DFT results

- rhombohedral Al1 Cd1 In1 O4 (R3m, rhombohedral): GGA-PBE (remark: doubtful) static dielectric constant κ 11.0
- orthorhombic Al1 B2 P3 (Cmc21, orthorhombic): GGA-PBE (remark: doubtful) static dielectric constant κ 10.8
- monoclinic Al3 As3 Ga1 In2 P3 (Cm, monoclinic): GGA-PBEsol (remark: doubtful) static dielectric constant κ 12.7
- K3NaTe2 (P-4m2): GGA-PBE (remark: doubtful) static dielectric constant κ 7.7